First-principles data

Crystal; Symmetry; Case; Method; Remark; Result
Sc5BN6; No. 10; -; GGA-PBEsol; -; lowest ω_opt(Γ) (< 0 if imaginary) -615.7 cm⁻¹
AlBr2 (aluminum bromide); No. 12; -; LDA; doubtful: it relaxed to a cell whose proportions differ from the given one's by over 8%; lowest ω_opt(Γ) (< 0 if imaginary) 31.95 cm⁻¹
Te; No. 148; -; r²SCAN; -; lowest ω_opt(Γ) (< 0 if imaginary) 60.14 cm⁻¹
TaF4 (tantalum fluoride); No. 139; -; HSE06+D3(BJ); -; lowest ω_opt(Γ) (< 0 if imaginary) 86.73 cm⁻¹
BaSr4N2Se2; No. 12; -; PBEsol0; -; lowest ω_opt(Γ) (< 0 if imaginary) 34.72 cm⁻¹
ordered SrSe0.25Te0.75; No. 65; using the Ba4SeTe3 cell parameters; SevenNet-l3i5 (machine-learned potential); -; lowest ω_opt(Γ) (< 0 if imaginary) 37.04 cm⁻¹
Ga3BP4; No. 25; -; PET-MAD-S 1.6 (machine-learned potential); -; "lowest ω_opt(Γ) (< 0 if imaginary) 101.3 cm⁻¹; mean κ_lat (T = 300 K) 39.31 W/(m·K); κ_l,avg (300 K, no isotope scattering) 41.14 W/(m·K)"
intermetallic TaNb4Mo; No. 65; -; PET-OMAD-S (machine-learned potential); -; lowest ω_opt(Γ) (< 0 if imaginary) 108.0 cm⁻¹
InGaAlBAs4; I-4; -; r²SCAN; -; "lowest ω_opt(Γ) (< 0 if imaginary) 90.81 cm⁻¹; ε_∞ (isotropic average) 11.07; zero-frequency electronic refractive index (directional average) 3.328"
MgSnO3 (magnesium tin oxide); No. 11; -0.8% uniaxial deformation along [010]; HSE; -; lowest ω_opt(Γ) (< 0 if imaginary) 94.01 cm⁻¹
In3AlP4; Pm; -; r²SCAN; -; lowest ω_opt(Γ) (< 0 if imaginary) 55.67 cm⁻¹
L12 Ni3Co; -; +0.8% biaxial strain parallel to (001); GGA-PBEsol; -; lowest ω_opt(Γ) (< 0 if imaginary) 202.9 cm⁻¹
ordered PbSe0.5Te0.5; No. 166; -1.5% biaxial strain parallel to (0001); r²SCAN; -; lowest ω_opt(Γ) (< 0 if imaginary) 18.43 cm⁻¹
Na3H2F; No. 164; -; vdW-DF-cx; -; lowest ω_opt(Γ) (< 0 if imaginary) 130.8 cm⁻¹
KHBr2; No. 15; using the KHI2 cell parameters; GGA-PBEsol; -; "lowest ω_opt(Γ) (< 0 if imaginary) -37.36 cm⁻¹; ε_∞ (isotropic average) 2.345; zero-frequency electronic refractive index (directional average) 1.532"
intermetallic AgYSn2; No. 123; using the MgYSn2 cell parameters; r²SCAN; -; lowest ω_opt(Γ) (< 0 if imaginary) 50.91 cm⁻¹
YRh2NiB (yttrium rhodium nickel boride); No. 123; +2% uniaxial deformation along [100]; GGA-PBEsol; -; lowest ω_opt(Γ) (< 0 if imaginary) 72.86 cm⁻¹
intermetallic Mg2In; No. 59; -; MACE-MPA-0 (machine-learned potential); -; lowest ω_opt(Γ) (< 0 if imaginary) 42.66 cm⁻¹
GeSi10C; No. 156; -2% biaxial strain parallel to (0001); GGA-PBEsol; -; lowest ω_opt(Γ) (< 0 if imaginary) 63.02 cm⁻¹
NbIrSn; F-43m; -; GGA-PBEsol; -; "lowest ω_opt(Γ) (< 0 if imaginary) 190.5 cm⁻¹; mean κ_lat (T = 300 K) 20.07 W/(m·K); κ_l,avg (300 K, no isotope scattering) 20.54 W/(m·K); n_e − n_o 0.000"
Zn3TeN4; No. 121; -; HSE; -; lowest ω_opt(Γ) (< 0 if imaginary) 150.5 cm⁻¹
intermetallic Ta2Cu; No. 69; -; vdW-DF3-opt1; -; lowest ω_opt(Γ) (< 0 if imaginary) 86.41 cm⁻¹
Zr2Nb2VN5 (zirconium niobium vanadium nitride); No. 156; -; PET-OMAD-S (machine-learned potential); -; lowest ω_opt(Γ) (< 0 if imaginary) 92.54 cm⁻¹
ZrRu2Sn; Fm-3m; +1% biaxial strain in the (001) plane, other dimensions held; HSE; -; lowest ω_opt(Γ) (< 0 if imaginary) 181.3 cm⁻¹